Calculated properties

Task: estimate the r²SCAN result for Rh-site S at the [1-10] symmetric tilt Σ3 (111) grain boundary in CsCl-type RhAl (most stable site, one solute atom per 0.61 nm²).
Answer: shortest S-Rh distance from the solute 2.36 Å, shortest S-Al distance from the solute 2.56 Å and Voronoi volume of the S solute 14.9 Å³